Computed values

With r2SCAN+rVV10, we obtain for the removal of one surface atom as AlF3(g) on surface obtained by adsorbing 9.9 HF per nm² on bare a-Al$_2$O$_3$ (in-plane supercell area: 1.11 nm2) (remark: not checked against measurements; a rebuilt layer, which a real surface needn't reach; an upper bound; one patch of a glass that a learned potential made; the slab may be too thin) a removal energy (at the easiest site found, with any ligands taken from the surface) of 4.52 eV.
With HSE06//r2SCAN+rVV10, we obtain for the removal of one surface atom as CH4(g) on H/diamond(100), coverage 4.0 H nm⁻², adsorbed on the clean 2×1 reconstruction with symmetric dimers (in-plane supercell area: 1.01 nm2) (remark: not checked against measurements; an upper bound; r2SCAN+rVV10's magnetism here may be an artefact) a removal energy (at the easiest site found, with any ligands taken from the surface) of 9.77 eV.
With RPBE//r2SCAN+rVV10, we obtain for the removal of one surface atom as GaF3(g) on restructured bare (010)-oriented beta-Ga$_2$O$_3$ surface after exchanging 5.1 × 10¹⁴ O atoms/cm² for 2 F apiece (in-plane supercell area: 1.37 nm2) (remark: not checked against measurements; a rebuilt layer, which a real surface needn't reach; an upper bound) a removal energy (at the easiest site found, with any ligands taken from the surface) of 1.98 eV.
Calculations on the removal of one surface atom as SiHBr2(g) on initially unpassivated, dimerized silicon (100) in the buckled p(2×2) structure, after taking up 6.8 HBr per nm² by adsorption (in-plane supercell area: 1.18 nm2) with rev-vdW-DF2//r2SCAN+rVV10 (remark: not checked against measurements; a rebuilt layer, which a real surface needn't reach; an upper bound) yield a removal energy (at the easiest site found, with any ligands taken from the surface) of 2.91 eV.
Calculations on the removal of one surface atom as TiF(g) on initially bare TiN(100), after adsorbing 8.4 F per nm² (0.71 nm² cell) with rev-vdW-DF2//r2SCAN+rVV10 (remark: not checked against measurements; an upper bound) yield a removal energy (at the easiest site found, with any ligands taken from the surface) of 7.71 eV.
Calculations on the removal of one surface atom as ZnCl2(g) on structurally rearranged OH-functionalized amorphous InGaZnO$_4$ surface following OH-to-Cl ligand exchange at 5.2 nm⁻² (in-plane supercell area: 1.16 nm2) with HSE06//r2SCAN+rVV10 (remark: not checked against measurements; a rebuilt layer, which a real surface needn't reach; an upper bound; one patch of a glass that a learned potential made) yield a removal energy (at the easiest site found, with any ligands taken from the surface) of 2.76 eV.
Calculations on the removal of one surface atom as NH3(g) on AlN(10-10), with one OH on each top Al and one H on each top N, after adsorbing 2.2 HCl per nm² (in-plane supercell area: 0.93 nm2) with rev-vdW-DF2//r2SCAN+rVV10 (remark: not checked against measurements; a rebuilt layer, which a real surface needn't reach; an upper bound; the starting surface has a lower form) yield a removal energy (at the easiest site found, with any ligands taken from the surface) of 1.98 eV.
With rev-vdW-DF2//r2SCAN+rVV10, we obtain for the removal of one surface atom as MoF4(g) on Mo(100) slab, initially bare, with F surface coverage of 10.1 atoms per square nanometre (in-plane supercell area: 0.79 nm2) (remark: not checked against measurements; an upper bound; r2SCAN+rVV10's magnetism here may be an artefact) a removal energy (at the easiest site found, with any ligands taken from the surface) of 6.65 eV.
With HSE06//r2SCAN+rVV10, we obtain for the removal of one surface atom as ZrCl4(g) on pristine monoclinic ZrO$_2$($\bar{1}$11) slab after swapping 5.3 O atoms per nm² for 2 Cl atoms each (in-plane supercell area: 1.33 nm2) (remark: not checked against measurements; a rebuilt layer, which a real surface needn't reach; an upper bound) a removal energy (at the easiest site found, with any ligands taken from the surface) of 0.55 eV.
With rev-vdW-DF2//r2SCAN+rVV10, we obtain for the removal of one surface atom as WCl4(g) on initially bare W(110), after adsorbing 10.6 Cl per nm² (0.85 nm² cell) (remark: not checked against measurements; an upper bound) a removal energy (at the easiest site found, with any ligands taken from the surface) of 6.40 eV.
With HSE06//r2SCAN+rVV10, we obtain for the removal of one surface atom as H2O(g) on fluorinated wurtzite ZnO(0001) (5.6 bridging F/nm²) after adsorption of 1.8 HF/nm² (in-plane supercell area: 1.08 nm2) (remark: not checked against measurements; a rebuilt layer, which a real surface needn't reach; an upper bound; the polar slab has an unscreened field) a removal energy (at the easiest site found, with any ligands taken from the surface) of 1.91 eV.
With r2SCAN+rVV10, we obtain for the removal of one surface atom as AlF3(g) on Al(100) slab, initially bare, with F surface coverage of 18.9 atoms per square nanometre (in-plane supercell area: 1.27 nm2) (remark: not checked against measurements; a rebuilt layer, which a real surface needn't reach; an upper bound) a removal energy (at the easiest site found, with any ligands taken from the surface) of 2.74 eV.